Within r2SCAN meta-GGA, Re segregated at the Σ5 (310)[001] symmetric tilt grain boundary in bcc Mo (one segregated atom for every 0.78 nm² of boundary) (remark: not checked against measurements) is found to have a surface segregation energy from a substitutional site in bulk Mo, solute left at its as-cleaved site (negative if bound) of 0.05 eV.